Computed values

Formula, Space group, System, Theory, Calculated band-gap energy [eV]
Y2VAsO8, I-4m2, -, WC, 3.37
TlCdSbBr6, P312, "(11-20) facet, 14.3 Å thick layer", HSE, 3.75